Simulation summary

HSE06+D3 gives SiPOF5 in Cm a calculated minimum direct band gap of 7.45 eV, a volumetric mass density of 2.17 g/cc and an E_compound − E_competing phases of 64 meV atom⁻¹.
r2SCAN+rVV10 predicts that BeO (beryllium oxide) in Pnma has a magnetic moment per atom of 0.00 μB per atom.
r2SCAN gives Na5Ge3 in P63/mcm a ΔE_f of 0.02 eV per atom.
PBEsol gives the (01-18) facet of MoB2 (molybdenum diboride) in R-3m a surface energy per unit area of 2.46 J m-2.
PBEsol gives Ta4IrSi3 in I4/mcm a volumetric mass density of 13.71 g/cc, an E_compound − E_competing phases of 78 meV atom⁻¹ and a density of states at the Fermi level of 0.57 per eV per atom.
When WS2 (P63/mmc) is measured, the formation enthalpy is -259.4 kJ/mol (hexagonal, 298 K). r2SCAN+D4 predicts that 2H-WS2 in P63/mmc has a ΔE_f of -0.92 eV per atom.
r2SCAN gives Cd2Te3O8 in C2/c a shear modulus of 19 GPa and a modulus of elasticity of 48 GPa.
HSE06 with spin-orbit coupling where it matters, at 300 K gives GeS2 (germanium disulfide) in P42/nmc (carriers: holes) a HSE06 density-of-states hole mass m_dh of 8.74 mₑ.